{"compound": "hexagonal TiSiC2", "space_group": "#186", "system": "at 20 gigapascals", "method": "r2SCAN", "unit-cell edge length a [Å]": 3.151, "c-axis lattice parameter [Å]": 9.936, "D_calc [g/cm^3]": 3.886, "average distance from each atom to its closest neighbor [Å]": 1.862, "shortest Si nearest-neighbour distance [Å]": 1.824, "longest center-to-vertex distance in the Si coordination polyhedron [Å]": 1.882}
{"compound": "monoclinic GaAlCu2S2Se2", "space_group": "#5", "method": "PBEsol+U", "volume [Å³/atom]": 19.8}
{"compound": "CaRhSn3", "space_group": "I4mm", "method": "LDA", "E_f [eV/atom]": -0.52}
{"compound": "BaMg2PAs", "space_group": "P3m1", "method": "HSE06", "computed band gap [eV]": 1.71}
{"compound": "cubic Sr3AsBr3", "space_group": "#221", "method": "r2SCAN", "lowest Γ-point phonon frequency excluding acoustic modes (imaginary reported as negative) [1/cm]": 34.84, "mean electronic dielectric constant ε∞": 4.231, "directionally averaged long-wavelength refractive index": 2.057, "birefringence (ne − no)": 0.000}
{"compound": "tetragonal MgCuAgSiTe4", "space_group": "#82", "system": "lattice fixed to that of AgCuCdSiTe4", "method": "r2SCAN", "average distance from each atom to its closest neighbor [Å]": 2.620, "mean distance between the magnesium site and the 4 closest atoms [Å]": 2.844}
{"compound": "orthorhombic ZnMg3O4", "space_group": "#47", "system": "-3% strain applied along the [010] axis", "method": "PET-OMAD-S+D3(BJ) (machine-learned potential)", "energy difference ΔE with respect to the unstrained lattice [meV atom⁻¹]": 7.444, "axial stress under uniaxial loading (tensile positive) [GPa]": -8.966}
{"compound": "monoclinic GaNaBr3", "space_group": "#12", "method": "PET-OMat-S (machine-learned potential)", "remark": "doubtful: it relaxed to a cell whose proportions differ from the given one's by over 8%; without LO-TO splitting", "highest-frequency Γ mode without LO–TO splitting [1/cm]": 298}